First-principles data

ordered VI0.75Br1.25 (space group Cm)
functional: LDA+U
remark: not the ground state; doubtful: it includes the strain energy of another functional's geometry
energy of mixing from VI2 and VBr2 in the P-3m1 structure: 10.42 meV/atom